Computed values

[RPBE//r2SCAN+rVV10] clean Si(111)-2×2 with adatoms, reaction SiHCl3(g) → SiCl3* + H* (dissociative adsorption; SiCl3 goes to the Si rest atom and H to the Si adatom) at an adatom and the nearest rest atom (bare Si and bare Si), 1.54 nm² cell (remark: not checked against measurements): adsorption energy E_ads of the reactant (negative = exothermic) = 0.20 eV, ΔE_rxn (separated reactants → product) = -1.19 eV
[scalar-relativistic LDA] an isolated pair of neutral Ar and La atoms, lowest electronic state found, spin-unrestricted (remark: unlike r2SCAN's): N↑ − N↓ at 0.3 Å separation = 3, N↑ − N↓ at 0.35 Å separation = 3, N↑ − N↓ at 1.2 Å separation = 3, N↑ − N↓ at 3 Å separation = 1, N↑ − N↓ at 3.25 Å separation = 1, N↑ − N↓ at 3.5 Å separation = 1
[r2SCAN] SiC in P63mc, Sn on Si's site at the C core of the basal 90° Shockley partial, 4H polytype, Burgers vector 1/3⟨1-100⟩, line along ⟨11-20⟩, glide plane (0001), core structure: glide set, with the double-period reconstruction, one defect per 12.3 Å of line: nearest-neighbour distance of Sn in the bulk, charge state 0 = 2.09 Å, Lowdin charge of Sn, bulk defect in charge state 0 = 1.09 e, bulk defect relaxation volume (q = 0) = 9.6 Å3
[transition-state theory with Eckart tunneling on r2SCAN-D4//ωB97X-D3(BJ)] gas-phase ligand exchange Pt(CH3)2(cod) + Si2H6 → PtH(CH3)(cod) + CH3SiH2SiH3, cod: 1,5-cyclooctadiene (remark: not checked against measurements; part of the path wasn't followed, so the barrier may be higher): log10 of the high-pressure-limit rate constant (cm³ molecule⁻¹ s⁻¹) at 100 °C = -23.9, log10 of the high-pressure-limit rate constant (cm³ molecule⁻¹ s⁻¹) at 200 °C = -22.2, log10 of the high-pressure-limit rate constant (cm³ molecule⁻¹ s⁻¹) at 300 °C = -21.0, log10 of the high-pressure-limit rate constant (cm³ molecule⁻¹ s⁻¹) at 400 °C = -20.2
[r2SCAN ΔSCF on r2SCAN+rVV10 geometries] (0001) surface of ruthenium with every fcc hollow occupied by one hydrogen atom, surface Ru atom (bonded to 2 H and 9 Ru, and to N of the adsorbate; 0.1 Å above the adsorbate-free surface's top heavy atom) beside reacted NH2 (turned into NH3 (with H from the slab, on Ru)), coverage 0.99 per nm² (remark: other products may be lower): binding energy E_b of the ruthenium 3d5/2 level with respect to the Fermi energy after calibration to one experimental line = 279.97 eV, Ru 3d5/2 relative binding energy (substrate line set to zero) = -0.02 eV, ΔBE_initial(Ru 3d5/2) vs. substrate peak = 0.02 eV, final-state relaxation term in BE(Ru 3d5/2) − BE(substrate Ru 3d5/2) = -0.04 eV
[LAK] PdSe in P42/m, r2SCAN structure (remark: its Fermi surface is small, so slight doping could change this greatly; it has a gap, or nearly one, in some functional, so may be no metal): v_F (Fermi-surface average) = 2.19 ×10⁵ m/s
[transition-state theory on optB88-vdW//r2SCAN+rVV10] amorphous SiO₂ surface with an OH density of 4.1 nm⁻², reaction O-H* + RuO4 → O-RuO3(OH)* at a full inhibitor layer of CF3COOH (bound by CF3COOH + OH* → C2O2F3* + H2O; 3.4 per nm²), less one molecule per cell,, 1.45 nm² cell, gas at 10 Pa (remark: not checked against measurements; one patch of a glass that a learned potential made; the product can fall back, so it assumes a further step that takes 1 s; the slab has a lower form; with estimated vibrations): base-10 logarithm of the per-site net rate in s⁻¹ at 150 °C, assuming no competing reactions = -19.8, base-10 logarithm of the per-site net rate in s⁻¹ at 250 °C, assuming no competing reactions = -18.4, base-10 logarithm of the per-site net rate in s⁻¹ at 350 °C, assuming no competing reactions = -17.3
[transition-state theory on optB88-vdW//r2SCAN+rVV10] bare Cu(111), reaction TiBr4 → TiBr3* + Br*, 0.88 nm² cell, gas at 10 Pa (remark: r2SCAN+rVV10 missed its lab check on sticking probabilities; a lower path may exist; a structure isn't fully relaxed; the product can fall back, so it assumes a further step that takes 1 s): base-10 logarithm of the per-site net rate in s⁻¹ at 150 °C, assuming no competing reactions = 1.1, base-10 logarithm of the per-site net rate in s⁻¹ at 250 °C, assuming no competing reactions = 0.0, base-10 logarithm of the per-site net rate in s⁻¹ at 350 °C, assuming no competing reactions = -2.0, base-10 logarithm of the per-site net rate in s⁻¹ at 450 °C, assuming no competing reactions = -3.4
[B3LYP-D4/C-PCM] second intermediate in the aqueous cleavage of the Ge-O bond of GeCl(OH)2-OGeH3 (a cluster model of GeO2) by water, 3 further explicit waters, in pure water, associative path; at this point: adduct: Ge–O distance to the leaving group = 1.818 Å
[ωB97M-V//ωB97X-D3(BJ)] gaseous MoI4 (remark: the singlet is spin-contaminated, so the true gap may be twice this): spin-state splitting (singlet minus triplet) = 33.4 kJ mol⁻¹
[r2SCAN + SOC] WNi₄ in I4/m, r2SCAN structure: v_F (Fermi-surface average) = 2.59 ×10⁵ m/s
[r2SCAN+rVV10] clean Mo(110), reaction Mo(PhEt)2 → C16H19Mo* + H* (by C-H scission; Mo(PhEt)2 = bis(ethylbenzene)molybdenum) at a full inhibitor layer of acetic acid (bound by AcOH → C2H3O* + O* + ½ H2; 3.9 per nm²), 1.54 nm² cell: q_B(reacting Mo, TS) from Bader charge analysis = 0.21 e, q_B(reacting C, TS) from Bader charge analysis = -0.38 e, q_B(reacting H, TS) from Bader charge analysis = -0.27 e
[HSE06 ΔSCF] SiO2 on Si(001), Si atom (bonded to 3 O at 1.63 to 1.64 Å and 1 Si at 2.42 Å; 1.4 Å from the defect's centre; 3.9 Å into the amorphous SiO2 from the interface) at an O vacancy (charge 0; 3.1 Å into the amorphous SiO2 from the interface) in a stack (remark: atoms' shifts narrowly missed their lab check; one small model of the interface; the frozen core made Si's shifts 12% too large in test molecules; includes this model's interface dipole): silicon 2p core-electron binding energy relative to its average inside the Si with the defect absent = 3.40 eV
[r2SCAN with HSE06 band edges] zinc-blende CdS in F-43m, Ru on Cd's site: zero-phonon transition energy for electron capture by the q = +2 defect = 1.26 eV, relaxation energy E_rel (electron capture, initial charge +2) = 0.29 eV, mean phonon energy E_ph for capture of an electron by the +2 charge state = 42 meV, Huang–Rhys factor S (lower bound, electron capture, q = +2) = 6.8, classical electron capture barrier for charge state +2 = 0.84 eV, photoluminescence linewidth at 300 K for recombination of a conduction-band electron with the defect in charge state +2 = 0.32 eV
[RPBE//rev-vdW-DF2] Si₃H₈_ad → SiH₃SiH₂SiH₂_ad + H_ad on the (010) facet of ScSi terminated by both Sc and Si (axis lengths c < a < b) (remark: it probably has a faster way to split): activation barrier relative to the adsorbed reactant = 0.09 eV, transition-state energy relative to the gas-phase reactant = -0.86 eV
[a collision-limit estimate on r2SCAN-D4//PBE0-D3(BJ)] the gas-phase reaction Zn(allyl)Cl → ZnCl + allyl (remark: not checked against measurements): upper limit of log10 k∞ (k∞ in s⁻¹) at 200 °C = -6.3, upper limit of log10 k∞ (k∞ in s⁻¹) at 300 °C = -2.1, upper limit of log10 k∞ (k∞ in s⁻¹) at 400 °C = 0.8